First-principles data

Mg2ScNbN4 [P2/m]
functional: r2SCAN + spin-orbit coupling
remark: The undoped crystal's own electrons and holes change the coefficient by 10 μV/K or more up to 10¹⁸ per cm³ at 600 K and up to 10¹⁹ at 900 K, and the second set's often at heavier doping and lower temperature too. Those values, of which some even have their sign reversed, hang on the gap, and on giving electrons and holes the same relaxation time. r2SCAN usually makes a gap too narrow. HSE06 gives these bands a gap of 1.08 eV
undoped conductivity over relaxation time (best conducting, 300 K): 7.4e-05 ×10¹⁸ per Ω m s
undoped conductivity over relaxation time (best conducting, 600 K): 0.042 ×10¹⁸ per Ω m s
undoped conductivity over relaxation time (best conducting, 900 K): 0.47 ×10¹⁸ per Ω m s
undoped conductivity over relaxation time (second, 300 K): 4.8e-05 ×10¹⁸ per Ω m s
undoped conductivity over relaxation time (second, 600 K): 0.030 ×10¹⁸ per Ω m s
undoped conductivity over relaxation time (second, 900 K): 0.34 ×10¹⁸ per Ω m s

Ag2InAlTe4 [I-4]
functional: HSE06 + spin-orbit coupling
undoped conductivity over relaxation time (900 K): 0.0011 ×10¹⁸ per Ω m s

defect chalcopyrite cadmium indium telluride [I-4]
functional: HSE06 + spin-orbit coupling
undoped conductivity over relaxation time (a, 900 K): 0.00069 ×10¹⁸ per Ω m s
undoped conductivity over relaxation time (c, 900 K): 0.00049 ×10¹⁸ per Ω m s

chalcopyrite BeGeP2
functional: HSE06 + spin-orbit coupling
undoped conductivity over relaxation time (a, 900 K): 0.00051 ×10¹⁸ per Ω m s
undoped conductivity over relaxation time (c, 900 K): 0.00038 ×10¹⁸ per Ω m s